Simulation summary

La3FeBi [R3m, rhombohedral], +2% biaxial strain in (0001), no Poisson relaxation; HSE06 hybrid DFT; frequency of the lowest Γ-point optical mode (negative values denote imaginary frequencies): -92.48 cm^-1
MgHg4Se5 [R3m, rhombohedral], at the lattice parameters of MgCd4Se5; DFT (PBEsol); frequency of the lowest Γ-point optical mode (negative values denote imaginary frequencies): 16.48 cm^-1
Na3HgF6 [R3, rhombohedral]; HSE06 hybrid DFT; frequency of the lowest Γ-point optical mode (negative values denote imaginary frequencies): -437.5 cm^-1
TeP2O6F2 [P-3]; HSE06+D3; frequency of the lowest Γ-point optical mode (negative values denote imaginary frequencies): 23.47 cm^-1
Nb2MoO8 [P1, triclinic]; r2SCAN meta-GGA; frequency of the lowest Γ-point optical mode (negative values denote imaginary frequencies): 60.89 cm^-1; ε∞ (isotropic average): 4.872; mean long-wavelength refractive index: 2.207
Cd6HgTe7 [R3m, rhombohedral]; PET-OMat-S (machine-learned potential); frequency of the lowest Γ-point optical mode (negative values denote imaginary frequencies): 14.75 cm^-1; average κL at 300 K: 2.503 W/(m·K); 300 K lattice thermal conductivity (LTC) transverse to the c axis: 2.535 W/(m·K); lattice thermal conductivity in the c direction at 300 K: 2.440 W/(m·K); directionally averaged lattice thermal conductivity at 300 K without isotope scattering: 2.527 W/(m·K)
HfTiAu2 [P4mm, tetragonal], pressure: 5 GPa; PET-OMat-S (machine-learned potential); frequency of the lowest Γ-point optical mode (negative values denote imaginary frequencies): 99.78 cm^-1
InB5P6 [R3, rhombohedral]; HSE06 hybrid DFT; frequency of the lowest Γ-point optical mode (negative values denote imaginary frequencies): 132.3 cm^-1
BaIr2Ru [R3m, rhombohedral]; MACE-MPA-0 (machine-learned potential); frequency of the lowest Γ-point optical mode (negative values denote imaginary frequencies): 26.52 cm^-1
SrAg4In [F-43m]; DFT (PBEsol); frequency of the lowest Γ-point optical mode (negative values denote imaginary frequencies): 50.31 cm^-1; λ: 0.418; mean free path le of conduction electrons at 300 K: 7.569 nm
NaLa2TaO6 [P21/c], +3% uniaxial strain along [100]; r2SCAN meta-GGA; frequency of the lowest Γ-point optical mode (negative values denote imaginary frequencies): 57.15 cm^-1; ε∞ (isotropic average): 4.200; mean long-wavelength refractive index: 2.050
CoAuCu [P3m1, trigonal]; r2SCAN meta-GGA; frequency of the lowest Γ-point optical mode (negative values denote imaginary frequencies): 67.03 cm^-1